According to DFT (PBEsol), Hg3AsCl2Br (Pm) (remark: doubtful: the gap is so narrow that the bands may be inverted) has a harmonic average of the effective mass of holes over crystal directions of 0.078 m0.
At the DFT (PBEsol) level, Na2ZnSiSe4 (I-4) (at 4 GPa) shows a harmonic average of the effective mass of holes over crystal directions of 0.432 m0.
According to DFT (r2SCAN), MgIn2GeN4 (I-42m) has a harmonic average of the effective mass of holes over crystal directions of 0.338 m0, a VRH shear modulus G of 69.93 GPa, a Hill Young's modulus EH of 181.4 GPa, an elastic stiffness coefficient c11 of 210.9 GPa and an elastic stiffness coefficient c12 of 113.8 GPa.
At the DFT (r2SCAN) level, Ba2OsN2 (I4/mmm) shows a harmonic average of the effective mass of holes over crystal directions of 0.470 m0, a VRH shear modulus G of 26.95 GPa, a Hill Young's modulus EH of 70.86 GPa, an elastic stiffness coefficient c11 of 101.5 GPa and an elastic stiffness coefficient c12 of 40.88 GPa.
According to DFT (LDA), a 2D sheet of ordered SnSe0.5Te0.5 has a harmonic average of the effective mass of holes over crystal directions of 0.096 m0.
According to PBEsol+D3(BJ), NaAg2AlF6 (Fm-3m) (at 3 GPa) has a harmonic average of the effective mass of holes over crystal directions of 3.337 m0.
According to mTASK, CaZrIrAl (F-43m) has a harmonic average of the effective mass of holes over crystal directions of 0.638 m0.
At the DFT (r2SCAN) level, a 2D sheet of ScSbSe3 (+1.6% biaxial strain in its plane) shows a harmonic average of the effective mass of holes over crystal directions of 0.423 m0, an energy relative to the unstrained structure of 4.229 meV atom⁻¹ and an average in-plane stress (tensile positive) of 1.595 N/m.
According to SG4, Sr2HfTiO6 (I4/m) (+3% shear strain between [001] and [110]) (remark: doubtful) has a harmonic average of the effective mass of holes over crystal directions of 1.721 m0.
At the DFT (PBEsol) level, ordered BaI1.5Br0.5 (P-3m1) shows a harmonic average of the effective mass of holes over crystal directions of 0.661 m0.
According to vdW-DF, ZnAl4As4Se (R3m) has a harmonic average of the effective mass of holes over crystal directions of 0.323 m0.
At the DFT (PBEsol) level, NaHg2GaS4 (I-42m) (+0.75% biaxial strain in the (001) plane) shows a harmonic average of the effective mass of holes over crystal directions of 0.317 m0, an energy relative to the unstrained structure of 0.315 meV atom⁻¹ and an average in-plane normal stress (+ tensile, − compressive) of 0.271 GPa.
At the DFT (r2SCAN) level, C4Si (R3m) shows a harmonic average of the effective mass of holes over crystal directions of 0.516 m0.
At the GLLB-SC level, Na3Ba3Sb2Bi (P-62m) (at 3 GPa) shows a harmonic average of the effective mass of holes over crystal directions of 0.273 m0.
According to AM05+U, CaYPTe (R3m) (remark: doubtful: the gap is so narrow that the bands may be inverted) has a harmonic average of the effective mass of holes over crystal directions of 0.243 m0.
At the DFT (r2SCAN) level, dipotassium monoxide (K2O) (Pnma) shows a harmonic average of the effective mass of holes over crystal directions of 3.240 m0 and a median optical excitation energy of 7.461 eV.